Simulation summary

| formula | symmetry | system | experimental value | theory | remark | result |
|---|---|---|---|---|---|---|
| VIr3 | I4/mmm | neutral Ir antisite on the vanadium site (Ir_V), 32 atoms/cell | - | r2SCAN | - | average DOS within approximately ±0.4 eV of the Fermi level 0.771 states/eV per atom |
| Ti3Pt | Pm-3n | neutral H interstitial, 32-atom cell | - | PBE | - | average DOS within approximately ±0.4 eV of the Fermi level 1.115 states/eV per atom |
| NbMoS4 | Pmma | - | - | GFN1-xTB (tight binding) | - | average DOS within approximately ±0.4 eV of the Fermi level 0.573 states/eV per atom |
| HfZrTi2Si3Ge | Pm | - | - | WC | - | average DOS within approximately ±0.4 eV of the Fermi level 0.367 states/eV per atom; HfTi3Si3Ge–HfZr3Si3Ge mixing energy (Pm endmembers as reference) 14.32 meV per atom |
| gray antimony (Sb) | - | neutral Sb self-interstitial (Sb_i), 32 atoms/cell | - | vdW-DF | - | average DOS within approximately ±0.4 eV of the Fermi level 0.459 states/eV per atom |
| NbW2MoS8 | Cm | P at the S position (PS) (site 6 of 8), with 12.5% phosphorus | - | r2SCAN+D3(BJ) | - | average DOS within approximately ±0.4 eV of the Fermi level 0.379 states/eV per atom |
| 1T-titanium diselenide | P-3m1 | neutral Ti vacancy (VTi), 27 atoms/cell | - | PBE+D3(BJ) | - | average DOS within approximately ±0.4 eV of the Fermi level 0.396 states/eV per atom |
| PtPdSi2 | P21/m | In at the Si position (InSi) (site 1 of 2), 1 in every 16, with -3% equibiaxial strain parallel to (010) in the ordered crystal's frame | - | PBEsol | - | average DOS within approximately ±0.4 eV of the Fermi level 0.219 states/eV per atom |
| WS3 (tungsten trisulphide) | Imma | neutral Li interstitial defect (Li_i), 32 atoms/cell | - | RPBE | - | average DOS within approximately ±0.4 eV of the Fermi level 0.492 states/eV per atom |
| HfVSi | P4/nmm | Al substituting for Si, 1 in 8 | - | PBEsol | - | average DOS within approximately ±0.4 eV of the Fermi level 0.525 states/eV per atom |
| Mn6FeCu | Pm-3 | Hf substituting for Mn, 16.7% Hf | - | TPSS | - | average DOS within approximately ±0.4 eV of the Fermi level 1.173 states/eV per atom; spin polarization P close to the Fermi level 0.88 %; net spin magnetization integrated over the cell 4.328 μ_B; highest spin moment of any atom 1.314 μ_B |
| CoSi2 (cobalt disilicide) | I4/mmm | (001) biaxial strain, ε∥ = +1% | - | PBEsol | - | average DOS within approximately ±0.4 eV of the Fermi level 0.358 states/eV per atom |
| A15 Nb3Pt | Pm-3n | Fe substituting for Pt, 25% Fe | - | r2SCAN | - | average DOS within approximately ±0.4 eV of the Fermi level 0.829 states/eV per atom; spin polarization P close to the Fermi level 8.50 %; net spin magnetization integrated over the cell 1.376 μ_B; highest spin moment of any atom 2.458 μ_B |
| Ti2NbTa2C5 | R3m | Hf at the Ta position (HfTa) (site 2 of 2), with 25% hafnium | - | PBE | - | average DOS within approximately ±0.4 eV of the Fermi level 0.284 states/eV per atom |
| NbSiC2 | P3m1 | - | - | PBEsol | - | average DOS within approximately ±0.4 eV of the Fermi level 0.419 states/eV per atom |
| CaPtSi3 | I4mm | Sc at the Ca position (ScCa), 1-in-5 replacement | - | PBEsol | - | average DOS within approximately ±0.4 eV of the Fermi level 0.296 states/eV per atom |
| MnP-type PtGe | Pnma | Ga substituting for Ge, 1 in 16 | - | PBEsol | - | average DOS within approximately ±0.4 eV of the Fermi level 0.262 states/eV per atom |
| L10 NiFe | P4/mmm | - | Fe0.5Ni0.5 (alloy, Fm-3m): ordered moment = 2.54 μB (single crystal, for Fe, 300 K, disordered, neutron scattering) | r2SCAN+rVV10 | - | average DOS within approximately ±0.4 eV of the Fermi level 0.562 states/eV per atom; spin polarization P close to the Fermi level -55.26 %; highest spin moment of any atom 2.900 μ_B |
| Lu3ScS4 | Pm-3m | - | - | PBE | - | average DOS within approximately ±0.4 eV of the Fermi level 0.490 states/eV per atom |
| MoCoGe | P31m | Si substituting for Ge (next to 3 Co and 6 Mo), 1 in 9 | - | PBE | - | average DOS within approximately ±0.4 eV of the Fermi level 1.004 states/eV per atom; spin polarization P close to the Fermi level -15.43 %; net spin magnetization integrated over the cell 12 μ_B; highest spin moment of any atom 0.843 μ_B |
| AuCuSn8 | C222 | Sb at the Sn position (SbSn) (site 2 of 2), with 4.17% antimony | - | PBEsol | - | average DOS within approximately ±0.4 eV of the Fermi level 0.405 states/eV per atom |
| Li2AuGe | F-43m | - | - | LAK | - | average DOS within approximately ±0.4 eV of the Fermi level 0.233 states/eV per atom |
| Al2AsN | P4/mmm | - | - | LDA | doubtful | average DOS within approximately ±0.4 eV of the Fermi level 0.156 states/eV per atom |
| NaTl-type LiZn | Fd-3m | - | - | PBE | - | average DOS within approximately ±0.4 eV of the Fermi level 0.315 states/eV per atom |